Computed values

[r2SCAN+rVV10] orthorhombic PdSe2 (Pbca): lowest optical phonon at the zone centre (negative if imaginary) = 67.02 cm⁻¹
[LDA] ilmenite CdO3Ti (#148): lowest optical phonon at the zone centre (negative if imaginary) = 117.0 cm⁻¹, mean electronic relative permittivity = 5.799, long-wavelength refractive index (mean over directions) = 2.408, birefringence (extraordinary less ordinary index) = -0.162